## R-3m RbSmSe2(10-14) deposited on R3m GeTe(11-20)
r²SCAN+rVV10 results
work of separation per unit area: 0.433 J/m²
shortest nearest-neighbor distance across the interface: 2.69 Å
interfacial dipole energy: -1.00 eV

## interface of KTaO3 with SrSnO3 grown on SrSnO3(001)
a dielectric-dependent hybrid + SOC results
remark: this method failed a lab check: barrier for electrons
CBO (SrSnO3 − KTaO3): 0.124 eV

## Fm-3m AcH2(110)/F-43m InP(110) interface
r²SCAN+rVV10 with HSE06 band edges results
remark: this method failed a lab check: a barrier's change between two metals on one substrate
barrier height Φ_Bn: 0.0762 eV
barrier height Φ_Bp: 1.31 eV

## AlAs(110)–Au interface
r²SCAN with HSE06 band edges results
remark: this method failed a lab check: a barrier's change between two contacts on one III–V crystal; this method failed a lab check: a barrier's change between two nitrides or other such compounds on Si or Ge
barrier height Φ_Bn: 1.10 eV
barrier height Φ_Bp: 0.891 eV
measured: Au on AlAs: Schottky barrier for electrons 1.2 eV (300 K, n-type), Schottky barrier for holes 0.96 eV (interface Fermi level above valence band maximum)